formula; method; remark; energy of the substitutional In above the most stable state of In there [eV]; energy of the pair of substitutional In and a vacancy on Cu sites above the most stable state of In there [eV]; energy of the In interstitial or interstitialcy above the most stable state of In there [eV]
In grain boundary diffusion along the Σ9 (221)[1-10] symmetric tilt boundary in fcc Cu; r²SCAN; this method missed its lab check; 0.13; 0.00; 0.96